Calculated properties

## KI in Fm-3m
RPBE results
calculated band gap: 3.94 eV
measured: band gap = 6.3 eV (rocksalt, 80 K, direct, Γ15(3/2)-Γ1 interband threshold, optical absorption)

## cubic SiI4 in Pa-3, cubic
r2SCAN0 results
calculated band gap: 4.92 eV

## Ag4V2O7 in Pbca
r2SCAN0 results
calculated band gap: 3.86 eV

## pyrite-type SiAs2 in Pa-3, cubic, using the r²SCAN-relaxed structure
mTASK results
calculated band gap: 0.00 eV